Simulation summary

We ran GGA-PBEsol on tin at the coincidence-lattice interface between Cu(111) and the N-terminated (000-1) face of wurtzite-structure AlN (one impurity atom per 0.72 nm², near-coincidence match of 13:9 surface cells, in-plane rotation 13.9°, misfit accommodated by straining AlN -2.2% and -2.2%) (remark: the same calculation in r2SCAN missed its lab check; an idealized interface, with no sites tried inside the AlN; the fracture surfaces are metastable; the conductor would break within itself first) and found that its Rice-Wang change in work of separation per solute atom, solute on the Cu fracture surface (negative if embrittling) is -0.90 eV.

We ran GGA-PBEsol on aluminum on W sites in the tetragonal WSi2(110) / Ti-terminated TiN(111) coincidence interface (one impurity atom per 0.71 nm², near-coincidence match of 4:9 surface cells, in-plane rotation 0.2°, misfit accommodated by straining TiN 1.2% and 0.4%) (remark: the same calculation in r2SCAN missed its lab check; an idealized interface, with no sites tried inside the TiN; the conductor would break within itself first) and found that its effect of solute on work of separation, per solute atom, Rice-Wang (positive = cohesion-enhancing, negative = embrittling), TiN-side fracture surface carrying the solute is 0.03 eV.

When S substituting for Si at the coincidence interface of B20 CoSi(001) with Ru(0001) (0.96 nm² of interface per solute atom, supercell with 5:15 surface cells, rotation angle 11.6°, in-plane strains in Ru of 2.5% and -1.4%) is calculated with RPBE (remark: the same calculation in r2SCAN missed its lab check; an idealized interface, with no sites tried inside the Ru; the interface was relaxed in a higher electronic state; the host has moments that may be an artifact; the conductor would break within itself first), the effect of solute on work of separation, per solute atom, Rice-Wang (positive = cohesion-enhancing, negative = embrittling), CoSi-side fracture surface carrying the solute is -1.27 eV.

We ran GGA-PBEsol on sigma-5 (210)[001] symmetric tilt grain boundary in fcc Ag with S impurity (0.75 nm² per solute atom) (remark: only its sign in r2SCAN was checked against measurements) and found that its Δ(2γ_int) per solute atom in the Rice-Wang model, solute in the as-cleaved position (negative = embrittling) is -0.67 eV.

We ran RPBE on S substituting for Ti at the coincidence interface of C54 TiSi2(001) with Ru(0001) (one impurity atom per 0.79 nm², supercell of 1:3 surface unit cells, 29.9° in-plane rotation, 2% and 1.4% strain applied to ruthenium, indexed with a < b < c) (remark: the same calculation in r2SCAN missed its lab check; an idealized interface, with no sites tried inside the Ru; the conductor would break within itself first) and found that its effect of solute on work of separation, per solute atom, Rice-Wang (positive = cohesion-enhancing, negative = embrittling), TiSi2-side fracture surface carrying the solute is -3.68 eV.

When O segregant at the N-terminated Ir(111)/WC-type TaN(0001) coincidence interface (one impurity atom per 1.02 nm², near-coincidence match of 16:13 surface cells, in-plane rotation 13.9°, misfit accommodated by straining TaN 2.7% and 2.7%) is calculated with GGA-PBEsol (remark: the same calculation in r2SCAN missed its lab check; an idealized interface, with no sites tried inside the TaN; the fracture surfaces are metastable), the effect of solute on work of separation, per solute atom, Rice-Wang (positive = cohesion-enhancing, negative = embrittling), TaN-side fracture surface carrying the solute is -3.20 eV.

We ran GGA-PBEsol on Al3Sc (L12, Cu3Au structure type), Σ5 (310)[001] symmetric tilt GB, S on Sc site (1.06 nm² per solute atom) (remark: not checked against measurements) and found that its solute-induced change in the work of separation per solute atom in the Rice-Wang model, lowest-energy site on either fracture surface (negative = embrittling) is -1.67 eV.

We ran GGA-PBEsol on MnP-type NiSi with P substituted on Si sites at the (110) twin boundary (0.68 nm² per solute atom) (remark: not checked against measurements; the fracture surfaces are metastable) and found that its solute-induced change in the work of separation per solute atom in the Rice-Wang model, lowest-energy site on either fracture surface (negative = embrittling) is -0.62 eV.

When S at the Ru(0001)/TiN(111) coincidence interface with Ti-terminated TiN (one impurity atom per 1.01 nm², near-coincidence match of 16:13 surface cells, in-plane rotation 13.9°, misfit accommodated by straining TiN 0.3% and 0.3%) is calculated with r²SCAN (remark: this method missed its lab check; an idealized interface, with no sites tried inside the TiN; the conductor would break within itself first), the Rice-Wang change in work of separation per solute atom, solute on the Ru fracture surface (negative if embrittling) is -2.91 eV and the Δ(2γ_int), solute on the Ru fracture surface is -0.46 J m⁻².

When Ru at the Mo/α-Al2O3 coincidence phase boundary, (110) plane of Mo against the Al-terminated (0001) plane of α-Al2O3 (one impurity atom per 0.77 nm², near-coincidence match of 11:4 surface cells, in-plane rotation 7.1°, misfit accommodated by straining Al2O3 2.4% and -3.9%) is calculated with GGA-PBEsol (remark: the same calculation in r2SCAN missed its lab check; an idealized interface, with no sites tried inside the Al2O3; the cell's two interfaces act on each other across the thin layer), the Rice-Wang change in work of separation per solute atom, solute on the Mo fracture surface (negative if embrittling) is -0.22 eV.

When boron at the coincidence-lattice interface between Rh(111) and the N-terminated (000-1) face of wurtzite-structure AlN (one impurity atom per 0.75 nm², near-coincidence match of 4:3 surface cells, in-plane rotation 30°, misfit accommodated by straining AlN -0.1% and -0.1%) is calculated with r²SCAN (remark: this method missed its lab check; an idealized interface, with no sites tried inside the AlN), the Rice-Wang change in work of separation per solute atom, solute on the Rh fracture surface (negative if embrittling) is 0.07 eV and the Δ(2γ_int), solute on the Rh fracture surface is 0.01 J m⁻².

When Ti at the Σ7 symmetric tilt grain boundary of bcc Mo with boundary plane (321) and tilt axis [-111] (0.93 nm² per solute atom) is calculated with r²SCAN (remark: only its sign was checked against measurements), the solute-induced change in the work of separation per solute atom in the Rice-Wang model, lowest-energy site on either fracture surface (negative = embrittling) is -0.06 eV and the change in work of separation per unit area (solute at its most stable site on either fracture surface) is -0.01 J m⁻².

When Si at the coincidence-site-lattice interface Rh(111)/bcc Ta(110) (0.75 nm² of interface per solute atom, supercell with 6:5 surface cells, rotation angle 19.5°, in-plane strains in Ta of -0.4% and -2.4%) is calculated with GGA-PBEsol (remark: the same calculation in r2SCAN missed its lab check; an idealized interface, with no sites tried inside the Ta; the conductor would break within itself first), the Rice-Wang change in work of separation per solute atom, solute on the Ta fracture surface (negative if embrittling) is 1.03 eV.

When S substituting for Co at the coincidence interface of B20 CoSi(001) with Ta-terminated WC-type TaN(0001) (one solute atom per 1.54 nm², matched at 8:21 surface cells, rotated by 0°, TaN strained by -0.5% and -1.5%) is calculated with r²SCAN (remark: this method missed its lab check; an idealized interface, with no sites tried inside the TaN; the host has moments that may be an artifact; the interface was relaxed in a higher electronic state; a lower, rearranged form on a fracture surface isn't counted; the conductor would break within itself first), the effect of solute on work of separation, per solute atom, Rice-Wang (positive = cohesion-enhancing, negative = embrittling), TaN-side fracture surface carrying the solute is -4.62 eV and the segregation-induced change in W_sep per unit area (solute staying on the TaN fracture surface) is -0.48 J m⁻².

We ran r²SCAN on sigma-5 (310)[001] symmetric tilt grain boundary in fcc Cu with Si impurity (0.81 nm² per solute atom) (remark: only its sign was checked against measurements) and found that its solute-induced change in the work of separation per solute atom in the Rice-Wang model, lowest-energy site on either fracture surface (negative = embrittling) is -0.12 eV and its change in work of separation per unit area (solute at its most stable site on either fracture surface) is -0.02 J m⁻².

We ran GGA-PBEsol on F at the Rh(111)/β-Si3N4(0001) coincidence interface (one impurity atom per 1.56 nm², near-coincidence match of 25:3 surface cells, in-plane rotation 30°, misfit accommodated by straining Si3N4 2% and 2%) (remark: the same calculation in r2SCAN missed its lab check; an idealized interface, with no sites tried inside the Si3N4) and found that its Rice-Wang change in work of separation per solute atom, solute on the Rh fracture surface (negative if embrittling) is -0.81 eV.